Formula & Symmetry & System & Functional & Remark & Result \\
\hline
CH$_{3}$CHOH(ads) → CH$_{3}$COH(ads) + H(ads) on the Pt(111) surface & - & - & RPBE//rev-vdW-DF2 & - & activation barrier relative to the adsorbed reactant 0.55 eV \\
monoclinic Ga$_{2}$O$_{3}$ & - & substitutional Hf impurity at the Ga site neighboring the Ga vacancy, charge 0, spin 1, on the Ga site with 4 O at a mean 1.84 Å and the Ga site with 4 O at a mean 1.84 Å, about C2h symmetry, nucleus: O with 2 Ga at 1.98 to 1.99 Å, with the most spin, mean of 2 alike & HSE & - & a$_{iso}$(¹⁷O) -22.9 MHz; ¹⁷O dipolar hyperfine coupling T (A∥ = a$_{iso}$ + 2T) -67.9 MHz; ¹⁷O nuclear quadrupole coupling e²Qq/h -14.8 MHz; EFG asymmetry parameter η 0.29; site spin magnetisation (Voronoi-cell integration) 0.939 electrons; spin-up minus spin-down s occupation in the atom's PAW sphere 0.013 electrons \\
Mo & Im-3m & interstitial N-N pair, 108-site supercell, pair separation 2.49 Å, 1 common host neighbor, each N coordinated by 4 Mo & r²SCAN & - & change in total relaxation volume on association of the two defects -0.1 Å3; maximum host-atom displacement 0.50 Å; q$_{Bader}$(N) -1.47 e; shortest nitrogen-molybdenum distance 1.92 Å \\
P63mc InN containing 2.0×10²¹ cm⁻³ of O_N substitutional defects (6.25% of N sites) & - & neutral dopants in a periodic supercell, undoped r2SCAN lattice parameters, without SOC & LAK on r²SCAN geometries & the same calculation in HSE06 missed its lab check & optical effective mass for E ∥ c (pure host, rigid bands, equal electron count) 0.532 m_e; m$_{opt}$,⊥c (undoped host, RBA, matched electron concentration) 0.569 m_e \\
amorphous oxide of Ga and Zn in the atomic ratio 1:2 & - & Zn atom (bonded to 4 O; 3.48 Å from the defect) at an O vacancy (charge 0; the missing O was bonded to 1 Ga and 2 Zn; nearest metals Zn at 1.6 Å, Zn at 1.6 Å, Ga at 1.6 Å, Zn at 3.3 Å and Zn at 3.4 Å) & r²SCAN & such values missed their lab check; a learned potential made the glass & QCC C_Q for Zn-67 36.5 MHz; EFG asymmetry parameter η 0.72 \\
TaBr$_{5}$ adsorbed on an aluminum-terminated Al$_{3}$Ta(110) slab precovered with 17.2 hydrogen atoms per nm² & - & slab cell with a surface area of 1.4 nm² & rev-vdW-DF2 & this method missed its lab check on clean surfaces; the surface itself rearranges; the layer rearranges into a higher form than its reference, and a lower one may exist; it may split as it lands; the search may have missed a lower arrangement of the layer; may include a further rebuilding of the surface & adsorption energy (negative values indicate binding) -1.38 eV; E$_{ads}$ − E$_{ads}$(clean surface), positive if weaker 0.98 eV \\
HfF$_{4}$(100) & - & ligand transfer F* + Sn(acac)2 → acac* + SnF(acac), which hands acac to a top Hf atom (originally bonded to 6 F), 1.52 nm² slab cell & rev-vdW-DF2//r²SCAN+rVV10 & not checked against measurements & adsorption energy of the reactant in the initial state, negative when bound -1.64 eV; ΔE (separated reactants → separated products) -1.18 eV; reaction energy from the separated reactants to the adsorbed products, before desorption -1.28 eV; reaction energy of the product desorption step 0.11 eV; ΔE (separated reactants → separated products, most stable surface structure found) -1.26 eV \\
rhombohedral Sb$_{2}$Te$_{3}$ & R-3m & Au interstitial defect & DD-RSH-CAM & a lower state may be missing; a charge may not be stable; a further charge may be stable; this method missed its lab check & maximum stable charge state, q$_{max}$ 1 e; minimum stable charge state -1 e \\
amorphous Si$_{3}$N$_{4}$ functionalized with NH$_{2}$ (4.3/nm²) and NH (4.3/nm²) & - & etch step (*N)2(*NH)Si(NH2) + HF(g) → (*N)(*NH)SiF(NH2) + *NH (HF breaking the Si-N back bond (to *N), with a neighbouring group of the surface as the proton's relay), Si center with Si-N distances of 1.71, 1.71, 1.81 and 1.85 Å before reaction, 1.85 Å bond cleaved, 1.16 nm² simulation cell & r²SCAN+rVV10 & a proton is already shared or passed in the adsorbed state; one patch of a glass that a learned potential made; one site of one small amorphous model; the surface is metastable, as it has a lower form & ZPE correction to the reactant adsorption energy 0.12 eV \\
m-HfO$_{2}$ & - & substitutional Al impurity at the Hf site neighboring a substitutional In impurity at the Hf site, charge -1, spin 1/2, about C1 symmetry, nucleus: Al with 6 O at 1.84 to 2.18 Å, part of the defect, 1.87 Å from the atom with the most spin & DD-PBE0 on HSE06 geometries & this charge is never the stable one & quadrupole coupling constant C$_{Q}$(²⁷Al) -4.37 MHz; site spin magnetisation (Voronoi-cell integration) -0.005 electrons \\
dissociation of adsorbed HCHO into CH$_{2}$* and O* on Ru(0001) bearing 1.3 hexafluoroacetylacetonate per nm² & - & 1.59 nm² cell, hfac: hexafluoroacetylacetonate & optB88-vdW//rev-vdW-DF2 & the same calculation in rev-vdW-DF2 missed its lab check on clean surfaces' barriers & activation barrier relative to the adsorbed reactant 0.94 eV; reverse activation energy relative to the separately adsorbed products 2.09 eV \\
a free-standing (101) film of 6 cation layers cut from tetragonal (P42/nmc) Hf0.5Zr0.5O2 & - & indexed on a 3.6 × 3.6 × 5.2 Å cell, Hf and Zr in alternate planes, bare, doped with 1 Ta for Hf and 1 N for O per 45 Å² cell, dopants in the outermost cation layer & PBEsol on r²SCAN+rVV10 geometries & the same calculation in r2SCAN+rVV10 missed its lab check; the doped film is only metastable; the doped film is only metastable with the dopants in the middle & E$_{seg}$ relative to the middle of the film (negative means favorable) -0.434 eV per Ta \\
4H-SiC & - & N interstitial defect, 4H, q = -1, without phonon-carrier scattering, isotropic average & HSE06 (partly with r²SCAN force constants) + T-matrix and Boltzmann transport & the same calculation in r2SCAN missed its lab check on dopants that give free carriers; the defect's scattering is probably a little low; from a small supercell, whose images affect the defect strongly & κ$_{ph}$ (T = 300 K, n$_{def}$ = 1 × 10¹⁷ cm⁻³) 468 W/(m K); κ$_{ph}$ (T = 300 K, n$_{def}$ = 1 × 10¹⁸ cm⁻³) 446 W/(m K); lattice thermal conductivity κ$_{l}$ (300 K, 1e19 defects/cm³) 353 W/(m K); lattice thermal conductivity at room temperature for a defect concentration of 1 × 10²⁰ cm⁻³ 180 W/(m K) \\
hydroxyl-covered (0001) face of alpha-Al$_{2}$O$_{3}$ bearing 15.3 bridged OH groups per square nanometre & - & C atom (in C12H29N3Ta; bonded to 2 H, N and C; one of 4 alike) of the adsorbed product of the step O-H* + Ta(NtBu)(NEt2)3 → O-Ta(NtBu)(NEt2)2* + HNEt2, coverage 0.73 × 10¹⁴ cm⁻² & r²SCAN ΔSCF on r²SCAN+rVV10 geometries & its lab check passed, but had no case like this; the product may have lower forms & BE(C 1s) relative to E$_{vac}$ of the surface prior to adsorption (single-line experimental calibration) 289.25 eV \\
CuAu-type InGaAs$_{2}$ & - & substitutional Os impurity at the Ga site, In and Ga in alternate (001) planes (the real alloy is mostly random), charge +1, atom: As with 1 Os at 2.37 Å, 1 Ga at 2.54 Å and 2 In at 2.67 Å, 2.4 Å from the defect & PBEsol ΔSCF on r²SCAN geometries & such values missed their lab check; one k-point can split like atoms by about 0.3 eV & As 3d core-electron binding energy shift (ΔCEBE) relative to the pristine lattice 0.28 eV \\
BP (F-43m) with Si on 3.12% of the P sites (1.3×10²¹ cm⁻³) & - & periodic array of neutral dopants, at the undoped r2SCAN lattice, no spin-orbit coupling & r²SCAN & the same calculation in HSE06 missed its lab check & hole optical mass 0.429 m_e; unscreened plasma energy ħω_p 2.07 eV \\
Fe & Im-3m & under (123)[-1-11] shear, all other stress components relaxed & r²SCAN & functionals differ widely for this metal & true shear stress at a shear strain of 18.8% 4.63 GPa; true shear stress at a shear strain of 21% 4.52 GPa; true shear stress at a shear strain of 24.5% 3.90 GPa \\
Cu & Fm-3m & free-standing 1.14 nm thick (110) film, 9 atomic layers, with 5.5 N atoms/nm² adsorbed in an ordered layer on the top face, 300 K, current along [001] & RPBE on rescaled r²SCAN geometries & not checked against measurements & ballistic-limit G/W (chemical potential shift Δμ = -0.2 eV) 7.47 G₀/nm; ballistic-limit G/W (chemical potential shift Δμ = -0.1 eV) 8.64 G₀/nm; ballistic-limit G/W (chemical potential shift Δμ = +0.1 eV) 8.49 G₀/nm; ballistic-limit G/W (chemical potential shift Δμ = +0.2 eV) 9.05 G₀/nm \\
an As vacancy with added O near the interface of Al2O3 on As-terminated In0.5Ga0.5As(001) & - & 1.1 Å into the In0.5Ga0.5As from interface 1, the upper As-terminated (001) face of In0.5Ga0.5As against Al2O3 & TASK & one site in one model; includes a wider rearrangement of the stack; the same calculation in HSE06 missed its lab check & +1/-1 CTL relative to the In$_{0.5}$Ga$_{0.5}$As VBM 0.54 eV \\
reaction cyclo[CH(SiI)CHCHCHCH]* → cyclo[CH(Si)CHCHCHCH]* + I* on Mo/Si-terminated tetragonal MoSi$_{2}$(110) & - & - & RPBE//rev-vdW-DF2 & no saddle, as the path falls straight to the products & barrier along the proposed path, relative to the adsorbed reactant 0.01 eV \\
ZrN (100) surface, bare before adsorption, with 14.3 × 10¹⁴ S atoms/cm² adsorbed & - & removal of one surface atom as Zr(g), 0.84 nm² slab cell & rev-vdW-DF2//r²SCAN+rVV10 & not checked against measurements; a rebuilt layer, which a real surface needn't reach; an upper bound; its electronic state is in doubt; the slab may be too thin & lowest-energy removal cost among the sites examined, any ligands taken off the surface 11.50 eV \\
amorphous oxide of In and Zn in the atomic ratio 1:1 & - & O atom (bonded to 2 In and 2 Zn; 3.75 Å from the defect) at an O vacancy with one H 2.2 Å away (charge -1; as H on metal; the missing O was bonded to 2 In and 1 Zn; the metals nearest to the vacant site are Zn at 1.7 Å, In at 1.7 Å, In at 1.9 Å, Zn at 3.1 Å and Zn at 3.5 Å) & r²SCAN & such values missed their lab check; a learned potential made the glass; it may ionize in a larger cell; metals trap two of the electrons, and in HSE06 such forms are almost never as stable as charge +1 & electric quadrupole coupling constant C_Q of the O-17 nucleus -2.44 MHz; EFG asymmetry parameter η 0.37 \\
initially clean SrO-terminated tetragonal SrTiO$_{3}$(001) slab with 9.9 HBr per square nanometre adsorbed & - & removal of one surface atom as H2O(g), 1.21 nm² slab cell & rev-vdW-DF2//r²SCAN+rVV10 & not checked against measurements; a lower structure may exist; a rebuilt layer, which a real surface needn't reach; an upper bound & lowest-energy removal cost among the sites examined, any ligands taken off the surface 1.65 eV \\
rutile TiO$_{2}$ & P4$_{2}$/mnm & substitutional Rh impurity at the Ti site, net spin moment: 1 μB for charge 0, 0 μB for charge -1 & r²SCAN & depends on the cell's size; the host also self-traps holes; such energies were too low in their lab check & photon energy of vertical emission on hole capture at charge -1, if radiative 0.17 eV; vertical photoionization energy for hole emission from charge state 0 1.28 eV \\
H-passivated Si(110) (one H per top-layer Si) after substitution of F for H at 7.2 nm⁻² & - & recoil ejection of SiF from the surface, one run with SiF recoiling as a unit at an initial 8.874 eV along the outward normal, bound to the surface by 3 Si–Si bonds, its Si starting 1.33 Å below the uppermost atom, 1.25 nm² supercell at 0 K & r²SCAN molecular dynamics & - & out-of-plane translational kinetic energy of the SiF group at time 8.79 fs 7.97 eV; out-of-plane translational kinetic energy of the SiF group at time 17.79 fs 6.24 eV; out-of-plane translational kinetic energy of the SiF group at time 29.79 fs 4.15 eV; out-of-plane translational kinetic energy of the SiF group at time 41.79 fs 2.79 eV; out-of-plane translational kinetic energy of the SiF group at time 59.79 fs 1.60 eV; out-of-plane translational kinetic energy of the SiF group at time 82.29 fs 0.78 eV \\
Ni(tmeda)Cl2 adsorbed on Al-terminated Ni2Al3(10-11) & - & tmeda: tetramethylethylenediamine & rev-vdW-DF2 & this method missed its lab check on binding energies & harmonic Gibbs free energy of adsorption at 10 Pa and 200 °C -3.57 eV; harmonic Gibbs free energy of adsorption at 10 Pa and 300 °C -3.29 eV; harmonic Gibbs free energy of adsorption at 10 Pa and 400 °C -3.02 eV \\
elementary step Zn(C$_{2}$H$_{5}$)$_{2}$Cl* + * → Zn(C$_{2}$H$_{5}$)Cl* + C$_{2}$H$_{5}$* on W(110) & - & - & harmonic transition-state theory on optB88-vdW//rev-vdW-DF2 & the same calculation in rev-vdW-DF2 missed its lab check on barriers; a bond is so stretched that an adsorbate may be little more than its pieces; the path may not begin at the reactant's pose; a reactant or product has no intact minimum; further bonds break past the saddle & 200 °C forward rate constant, log10(k/s⁻¹) 12.0; 300 °C forward rate constant, log10(k/s⁻¹) 12.0; 400 °C forward rate constant, log10(k/s⁻¹) 12.0 \\
gas-phase ion-pair formation e⁻ + Hf(OMe)4(NMe3) → Hf(OMe)4⁻ + NMe3⁺ + e⁻ & - & - & B2GP-PLYP-D3(BJ)//ωB97X-D3(BJ) & not checked against measurements & thermochemical threshold E$_{th}$(0 K) 9.37 eV \\
Sc_Ru in RuAl(110) (Al/Ru-terminated, site depth 4.2 Å) & - & - & RPBE on rescaled rev-vdW-DF2 geometries & the same calculation in rev-vdW-DF2 missed its lab check on pure metals & E$_{f}$(Sc_Ru) with respect to solid Sc and Ru 0.37 eV \\
fluorinated bixbyite In2O3(111), with 3.4 F per nm² & - & ligand transfer F* + Ga(NMe2)3 → NMe2* + GaF(NMe2)2, which hands NMe2 to a top In atom (originally bonded to 3 O and 3 F), 1.78 nm² cell & ωB97M-V//r²SCAN+rVV10 & not checked against measurements & ΔE (separated reactants → separated products, most stable surface structure found) 0.05 eV \\
ZnInGaO$_{4}$ & R3m & substitutional Ir impurity at the In site, 1 × 10²⁰ neutral defects per cm³, ordered configuration, averaged over crystal directions & PBEsol (partly with r²SCAN force constants) + T-matrix and Boltzmann transport & the same calculation in r2SCAN missed its lab check; the real, disordered material conducts heat much less well & κ$_{lat}$ at room temperature with boundary scattering (L = 20 nm) 5.24 W/(m K); κ$_{lat}$ at room temperature with boundary scattering (L = 100 nm) 9.25 W/(m K); κ$_{lat}$ at room temperature with boundary scattering (L = 1000 nm) 15.4 W/(m K) \\
O_i in the interfacial region of SiO$_{2}$ on Si(110) & - & 1.2 Å into Si from interface 2, 2 Si bonds at q = 0, 2 Si bonds at q = -2 & r²SCAN & one site in one model; its rebonding leaves an atom further out short of a bond; a charge may be bound only by the small cell; the same calculation in HSE06 missed its lab check & effective U for charge state -1 -2.58 eV \\